Mg5SeTe4 (space group I-4m2), -2% biaxial strain in the (001) plane by PBEsol => static permittivity 7.8
cubic H6Li2Pt (space group No. 225), biaxially strained by +3.6% in the (001) plane by r²SCAN => static permittivity 15.8